the hcp Ru Σ13 (314̄0)[0001] symmetric tilt grain boundary containing P (area per solute atom of 0.83 nm²) was studied in RPBE (remark: the same calculation in r2SCAN missed its lab check), where its segregation energy from a substitutional site in bulk Ru (negative if bound) (most stable site) equals -2.09 eV. Within DFT-r2SCAN, Mo segregant at the Ti-terminated Ru(0001)/TiN(111) coincidence interface (on the most open Ru position, 1 solute per 1.01 nm², 16:13 surface-cell ratio, 13.9° in-plane rotation, TiN under 0.3% and 0.3% strain) (remark: not checked against measurements; an idealized interface, with no sites tried inside the TiN) is found to have a segregation energy from a substitutional site in bulk Ru (negative if bound) of 0.28 eV.